Computed values

Within LDA (VWN), RuNiCuAl$_{2}$ (100) (I4mm) (film thickness 5.9 Å) is found to have a mean density of states in a window of roughly ±0.2 eV centred on E$_{F}$ of 0.782 states/eV per atom.
Within optB88-vdW, Hf2TaSe3Te3 (Cm) is found to have a mean density of states in a window of roughly ±0.4 eV centred on E$_{F}$ of 0.394 states/eV per atom.
Within r²SCAN, CaHf$_{2}$Ir$_{2}$ (100) (I4/mmm) (film thickness 4.4 Å) is found to have a γ$_{surf}$ of 1.56 J m-2.
Ca$_{4}$CoNi$_{3}$O$_{4}$ (Fmmm) was studied in HSE, where its total magnetic moment per atom equals 0.08 μB per atom.
Within r²SCAN, a neutral Cs vacancy in rhombohedral CsZn2BO3Cl2 (#155) (36-atom supercell) is found to have a mean radial displacement of the defect's first coordination shell (positive outward) of 0.010 angstrom and a largest displacement of a host atom of 0.052 angstrom.
A neutral vacancy on the Mn sublattice in α-PbO2-type manganese difluoride (24 atoms per supercell) was studied in GGA-PBEsol, where its total magnetic moment per cell equals 3 Bohr magnetons and its maximum atom-resolved spin moment equals 4.252 Bohr magnetons.
A neutral vacancy on the Si sublattice (site 2 of 4) in Sr$_{4}$Zn$_{2}$AlSi$_{5}$ (P$\bar{6}$m2) (36 atoms per supercell) was studied in r2SCAN+D4, where its mean density of states in a window of roughly ±0.4 eV centred on E$_{F}$ equals 0.303 states/eV per atom.
Zr$_{2}$Ni$_{2}$GeSb (Fdd2) was studied in HISS, where its mean density of states in a window of roughly ±0.4 eV centred on E$_{F}$ equals 0.285 states/eV per atom.